orthorhombic BiInTe (space group No. 62) / HSE06 with spin–orbit coupling / electron effective mass along the lightest direction: 0.12 m₀ / largest eigenvalue of the electron effective-mass tensor: 0.76 m₀ / DOS effective mass m_d* of the conduction band: 0.31 m₀ / effective density of states for electrons at T = 300 K: 4.4e+18 cm^-3 / hole mass: 0.44 m₀ / minimum hole effective mass over all directions: 0.26 m₀